First-principles data

crystal; space group; functional; result
monoclinic Tl3UTe4; P2/c; r2SCAN+rVV10; "minimum U–Te interatomic distance 2.94 angstrom; minimum Tl–Te interatomic distance 3.29 angstrom"
monoclinic Mn2Al9; P2_1/c; r2SCAN; minimum Mn–Al interatomic distance 2.40 angstrom
tetragonal Ho2Cu2In; P4/mbm; r2SCAN; "nearest-neighbour Cu–Cu distance 2.53 angstrom; minimum Ho–Cu interatomic distance 2.86 angstrom; minimum Cu–In interatomic distance 2.97 angstrom"
orthorhombic Cs2OsO4; Cmcm; r2SCAN+rVV10; "minimum Os–O interatomic distance 1.78 angstrom; minimum Cs–O interatomic distance 3.00 angstrom"
rhombohedral HfV6Sn4; R-3m; r2SCAN; "nearest-neighbour V–V distance 2.52 angstrom; minimum V–Sn interatomic distance 2.74 angstrom; minimum Hf–Sn interatomic distance 2.83 angstrom"
monoclinic FrV(PO4)2; C2/m; r2SCAN+U; "minimum P–O interatomic distance 1.48 angstrom; minimum V–O interatomic distance 1.82 angstrom; minimum Fr–O interatomic distance 3.17 angstrom"
monoclinic KV3O7; C2/m; r2SCAN+U; "minimum V–O interatomic distance 1.61 angstrom; minimum K–O interatomic distance 2.69 angstrom"
orthorhombic Y5Sn2Sb2; Cmce; r2SCAN+rVV10; "minimum Y–Sn interatomic distance 3.09 angstrom; minimum Y–Sb interatomic distance 3.11 angstrom"
monoclinic Y6Ge2SbTe3; C2/m; r2SCAN+rVV10; "minimum Y–Ge interatomic distance 2.86 angstrom; minimum Y–Sb interatomic distance 3.01 angstrom; minimum Y–Te interatomic distance 3.08 angstrom"
trigonal ordered Sr0.5Ca0.5CuZn; P-3m1; r2SCAN; "minimum Cu–Zn interatomic distance 2.49 angstrom; minimum Ca–Cu interatomic distance 3.11 angstrom; minimum Sr–Zn interatomic distance 3.34 angstrom"
orthorhombic La2FeN3; Immm; r2SCAN; "minimum Fe–N interatomic distance 1.91 angstrom; minimum La–N interatomic distance 2.51 angstrom"
Mg3Rh2; I4/mmm; r2SCAN; minimum Mg–Rh interatomic distance 2.62 angstrom